DFT results

* monoclinic HfO₂, substitutional lutetium on the hafnium site complexed with substitutional carbon on the oxygen site (Lu_Hf–C_O), in its lowest form at each charge: r²SCAN (remark: the supercell may bias an open shell's anisotropy; not checked against measurements) linear strain dependence of the formation energy under in-plane biaxial tension on (001), defect charge +2, Fermi level pinned at the valence band edge -132 meV/%, dE_f/dε (uniaxial stress ∥ [100], tensile ε > 0, q = +2, E_F = E_VBM) -8 meV/%